Computed values

Task: estimate the r2SCAN+D4 result for monoclinic Bi5Se2S3I5 in #8.
Answer: calculated density 6.47 g/cc and energy above the convex hull of competing phases 52 meV per atom

Q: What does PBE give for hexagonal Li5Hf2B2 in #187?
A: The calculated density is 4.35 g/cc, the energy above the convex hull of competing phases is 72 meV per atom, the atomisation energy per atom is 3.97 eV atom⁻¹ and the electronic density of states at the Fermi level N(E_F) is 0.56 per eV per atom.

Q: What does r2SCAN+rVV10 give for La2ZnSb4 in P-4m2?
A: The calculated density is 6.93 g/cc, the energy above the convex hull of competing phases is -45 meV per atom, the atomisation energy per atom is 3.99 eV atom⁻¹ and the electronic density of states at the Fermi level N(E_F) is 0.37 per eV per atom.

Q: What does r2SCAN+U+rVV10 give for monoclinic Co2CrCl6 in #12?
A: The calculated density is 3.29 g/cc.